First-principles data

Cd3(BO3)N (R3m)
functional: r2SCAN
atomic volume: 13 Å³ per atom

NaGaSi2O6 clinopyroxene, sodium self-interstitial (Na_{i})
functional: r2SCAN
Na binding energy (one added atom): -1.78 eV
voltage for inserting one sodium atom: -1.78 V